Simulation summary

crystal  symmetry  case  functional  remark  result
Si-for-Mo substitution at the CSL interface of tetragonal MoSi2(110) and TiN(111) (Ti-terminated)  -  antisite coverage of 1 per 0.71 nm², lattice matching 4:9 (surface cells), θ = 0.1°, ε(TiN) = 0.9%, 0.6%  RPBE  the same calculation in r2SCAN missed its lab check; an idealized interface, with no sites tried inside the TiN; the conductor would break within itself first  Rice-Wang change in the work of separation per antisite atom (negative if embrittling) (antisite atom on the TiN fracture surface) -0.49 eV
hydroxylated monoclinic HfO2(-111), with 2.3 terminal OH and 2.3 bridging OH per nm²  -  N atom (in C8H21HfN2O; bonded to 2 C and Hf, and to Hf of the surface) of the adsorbed product of the step O-Hf(NEt2)3* + H2O → O-Hf(NEt2)2(OH)* + HNEt2 (earlier: Hf(NEt2)4 binds at O-H and loses NEt2 as HNEt2), coverage 0.76 per nm²  r2SCAN on r2SCAN+rVV10 geometries  the product may have lower forms  Bader charge of N (ground state) -1.30 e; Bader charge of N (with the core hole, counting its charge) -1.21 e; adsorbate's gain of Bader electrons with the core hole (which overstates the charge transfer) 0.21
monoclinic ZnGaInO4  P2/m  O_i defect, Ga and Zn ordered in rows, charge -1, spin 1/2, about Cs symmetry, nucleus: In with 6 O at 2.12 to 2.24 Å, 5.96 Å from the atom with the most spin, mean of 2 alike  DFT-HSE06  this charge is never the stable one; the state is in doubt; the isotropic part lacks core polarization  isotropic ¹¹⁵In hyperfine coupling a -9.61 MHz; axial ¹¹⁵In hyperfine coupling b (A∥ = a + 2b) 0.91 MHz
substitutional Br on the S site in freestanding 2H-WS2 monolayer  -  -  DFT-HSE06  not checked against measurements  formation energy when neutral (from solid Br and α-S) 2.28 eV
cubic AlSb  F-43m  As_Sb defect, N_defect = 1E+20 cm-3, zero defect charge  PBEsol (partly with r2SCAN force constants) + T-matrix and Boltzmann transport  the same calculation in r2SCAN missed its lab check  mean phonon-defect scattering rate from the force-constant change alone (0.5 THz) 0.0035 ns⁻¹; mean phonon-defect scattering rate from the force-constant change alone (1 THz) 0.10 ns⁻¹; mean phonon-defect scattering rate from the force-constant change alone (1.5 THz) 2.6 ns⁻¹; mean phonon-defect scattering rate from the force-constant change alone (2 THz) 18 ns⁻¹; mean phonon-defect scattering rate from the force-constant change alone (3 THz) 15 ns⁻¹
B20 CoSi  P2_13  Ge_Co defect  RPBE  not checked against measurements  relaxation volume 9.0 Å³; slope of the formation energy with tensile biaxial strain in the (001) plane -141 meV/%; slope of the formation energy with tensile strain under uniaxial stress along [100] -51 meV/%
Ni(CH3NC(CH3)NCH2) adsorbed on Ni-terminated δ-Ni2Si(100) (axes b < a < c)  -  -  rev-vdW-DF2  -  shortest bond from adsorbate Ni to surface Si 2.25 Å; shortest bond from adsorbate Ni to surface Ni 2.42 Å; shortest bond from adsorbate C to surface Ni 1.98 Å; shortest bond from adsorbate N to surface Ni 1.92 Å; Ni-N bond length within the adsorbate 1.96 Å; longest C-N bond length within the adsorbate 1.47 Å
W6 cluster on Ta(110)  -  lowest-energy flat-lying configuration  r2SCAN+rVV10  -  shortest W-W distance within the cluster 2.53 Å; shortest distance to a surface Ta atom 2.53 Å; net Bader charge on the cluster -2.34 e; net Hirshfeld spin moment on the cluster 0.0 μB; adhesion energy against the free cluster frozen in this shape (positive if bound) 25.05 eV
clean Si-Co-Si trilayer-terminated CoSi2(111)  -  Si atom (bonded to 2 Cl, and to Co and Si of the surface) of intact adsorbed SiCl2, adsorbed at an areal density of 0.91/nm²  r2SCAN+rVV10  -  bond length Si-Cl 2.06 Å; bond length Si-Co (to the surface) 2.19 Å; bond length Si-Si (to the surface) 2.39 Å; height above the adsorbate-free surface's top heavy atom 1.7 Å
gaseous AlH2  -  name: aluminium dihydride  ωB97M-V//ωB97X-D3(BJ)  -  Al 3p share of the extra electron's orbital in the relaxed anion 56 %; Al 3s share of the extra electron's orbital in the relaxed anion 28 %; H 1s share of the extra electron's orbital in the relaxed anion 12 %; root-mean-square radius of the extra electron's orbital in the relaxed anion 2.1 Å
SiO2/4H-SiC(11-20) system with nitrogen incorporation  -  O atom (bonded to 2 Si at 1.62 Å with an angle of 132°; 5.5 Å into the amorphous SiO2 from the interface) in a stack  PBEsol ΔSCF on HSE06 geometries  atoms' shifts narrowly missed their lab check; one small model of the interface  core-level O 1s binding-energy shift (relative to the mean line inside the amorphous SiO2) 0.03 eV; initial-state part of the O 1s shift (relative to the mean line inside the amorphous SiO2) 0.02 eV; final-state (screening) part of the O 1s shift (relative to the mean line inside the amorphous SiO2) 0.01 eV
wurtzite GaN with La on 8.33% of the cation sites  -  (0001) film at +2% biaxial strain, one quasi-random Ga44La4N48 cell  r2SCAN+rVV10  not checked against measurements  lattice constant a 3.313 Å; lattice constant c 5.185 Å
gaseous Co(NMe2)2  -  name: bis(dimethylamido)cobalt  ωB97M-V//ωB97X-D3(BJ)  -  Co 3d share of the extra electron's orbital in the relaxed anion 99 %; root-mean-square radius of the extra electron's orbital in the relaxed anion 0.8 Å
amorphous indium gallium zinc oxide with an atomic ratio of In:Ga:Zn = 2:1:1  -  In atom (bonded to 6 O at 2.10 to 2.45 Å), sample 6, generated by quenching, no defect introduced  LAK on r2SCAN geometries  such values missed their lab check, which had only other elements; a learned potential made the glass  quadrupole coupling C_Q of ¹¹⁵In -188 MHz
an isolated pair of neutral Co and Rb atoms  -  lowest electronic state found, relative to the separate atoms  scalar-relativistic CCSD(T)  not checked against measurements  interaction energy (0.8 Å apart) 300.5 eV; interaction energy (0.9 Å apart) 174.6 eV; interaction energy (1 Å apart) 105.3 eV; interaction energy (1.1 Å apart) 65.32 eV; interaction energy (1.2 Å apart) 41.18 eV; interaction energy (1.3 Å apart) 26.10 eV
gaseous Se(OMe)⁺  -  triplet, cation of: methoxoselenium  ωB97X-D3(BJ)  -  Se-O distance 1.670 Å